At the r2SCAN level, PrC6N9 (space group Cmcm, no. 63) shows a me* of 1.40 m₀.
According to r2SCAN+U, Al2FeLi3O6 (space group C2/m, no. 12) has a me* of 8.50 m₀.
According to r2SCAN, Rb6PoO6 (space group R-3) has a me* of 0.55 m₀.
According to r2SCAN+U+rVV10, NaMnICl2 (space group P21/m) has a me* of 20.00 m₀.
According to r2SCAN+rVV10, C17H11ClO2 (space group P2_1, no. 4) has a me* of 5.60 m₀.
At the r2SCAN+rVV10 level, SnScTlCl6 (space group P312, no. 149) shows a me* of 7.30 m₀.
At the r2SCAN+rVV10 level, ZrSiTe4 (space group Cmc2_1, no. 36) shows a me* of 0.47 m₀.
At the r2SCAN level, PuRbO3Cl (space group P2_1/m, no. 11) shows a me* of 13.00 m₀.
According to r2SCAN, Y2LiRbO4 (space group Cmcm, no. 63) has a me* of 0.78 m₀.
At the r2SCAN+rVV10 level, C3H4KN3OS3 (space group P-1, no. 2) shows a me* of 2.10 m₀.
According to r2SCAN+U, TlCdMoF6 (space group P-31c) has a me* of 0.71 m₀.
At the r2SCAN+rVV10 level, AuSe2Br6 (space group P-1, no. 2) shows a me* of 0.91 m₀.